Simulation summary

Calculations on non-crystalline Se$_{0.64}$Ge$_{0.19}$Sb$_{0.17}$ with r²SCAN with HSE06's shift (remark: a learned potential made the glass) yield a n(1550 nm) of 2.659. With r²SCAN with HSE06's shift, we obtain for non-crystalline Ge$_{0.27}$Se$_{0.27}$Te$_{0.24}$Si$_{0.22}$ (remark: a learned potential made the glass) a n(1550 nm) of 3.303. With r²SCAN with HSE06's shift, we obtain for amorphous Ge45In7Se30Te18 (remark: a learned potential made the glass) a n(1550 nm) of 4.271. With r²SCAN with HSE06's shift, we obtain for non-crystalline Si$_{0.42}$Se$_{0.37}$Ge$_{0.21}$ (remark: a learned potential made the glass) a n(1550 nm) of 3.164. Calculations on non-crystalline Sb$_{0.4}$Te$_{0.39}$Se$_{0.21}$ with r²SCAN with HSE06's shift (remark: a learned potential made the glass) yield a n(1550 nm) of 4.355. With r²SCAN with HSE06's shift, we obtain for amorphous Ga30Ge14As6Te50 (remark: a learned potential made the glass) a n(1550 nm) of 3.659. Calculations on non-crystalline Ge$_{0.42}$Se$_{0.34}$Ga$_{0.19}$Ag$_{0.05}$ with r²SCAN with HSE06's shift (remark: a learned potential made the glass) yield a n(1550 nm) of 4.312. With r²SCAN with HSE06's shift, we obtain for non-crystalline Te$_{0.87}$As$_{0.13}$ (remark: a learned potential made the glass) a n(1550 nm) of 4.903. Calculations on non-crystalline Se$_{0.78}$As$_{0.22}$ with r²SCAN with HSE06's shift (remark: a learned potential made the glass) yield a n(1550 nm) of 2.746. With r²SCAN with HSE06's shift, we obtain for non-crystalline As$_{0.5}$Se$_{0.32}$In$_{0.1}$Ge$_{0.08}$ (remark: a learned potential made the glass) a n(1550 nm) of 3.516. Calculations on non-crystalline Se$_{0.94}$Ge$_{0.06}$ with r²SCAN with HSE06's shift (remark: a learned potential made the glass) yield a n(1550 nm) of 2.613. Calculations on non-crystalline Se$_{0.77}$Te$_{0.13}$As$_{0.1}$ with r²SCAN with HSE06's shift (remark: a learned potential made the glass) yield a n(1550 nm) of 3.050. Calculations on non-crystalline Ge$_{0.31}$Sb$_{0.29}$S$_{0.25}$Te$_{0.15}$ with r²SCAN with HSE06's shift (remark: a learned potential made the glass) yield a n(1550 nm) of 4.339. With r²SCAN with HSE06's shift, we obtain for amorphous Ge31Si9Te43S17 (remark: a learned potential made the glass) a n(1550 nm) of 3.527. With r²SCAN with HSE06's shift, we obtain for non-crystalline Ge$_{0.36}$Te$_{0.31}$Se$_{0.17}$As$_{0.16}$ (remark: a learned potential made the glass) a n(1550 nm) of 3.928. With r²SCAN with HSE06's shift, we obtain for non-crystalline germanium-selenium (50 at.% Ge and 50 at.% Se) (remark: a learned potential made the glass) a n(1550 nm) of 3.553.